First-principles data

AsPSe3 (P3) | r2SCAN+rVV10 | net moment: 0.00 μB per atom
CaPt$_2$Zn$_2$ (I4/mmm, No. 139) | DFT-r2SCAN | net moment: 0.00 μB per atom
InPo (Fm-3m) | DFT-r2SCAN | net moment: 0.00 μB per atom
Cs4K2(O2)3 (Amm2) | DFT-r2SCAN | net moment: 0.00 μB per atom